Computed values

compound  symmetry  functional  density [g/cm³]  mean distance to the nearest neighbour [Å]  lattice constant a [Å]  lattice constant c [Å]  mean distance from the Au site to its 8 nearest neighbours [Å]
Sc₄AuAg₃  P4/mmm  r2SCAN meta-GGA  7.352  2.941  3.411  13.60  2.925